Within rev-vdW-DF2, Rh(acac)(cod) adsorbed on Rh(111) (acac: acetylacetonate, cod: 1,5-cyclooctadiene) is found to have a longest Rh-C bond length within the adsorbate of 2.15 Å.